DFT results

When the hydrogen-vacancy pair (Hᵢ–Vac_Si) in β-CSi (3C, charge state 0, S = 3/2, approx. C_3v symmetry) is calculated with DD-PBE0 on HSE06 geometries (remark: a state with opposed spins is lower; not HSE06's ground state), the net spin on all the C atoms is 2.74 electrons, the net spin on all the H atoms is 0.10 electrons and the net spin on all the Si atoms is 0.17 electrons.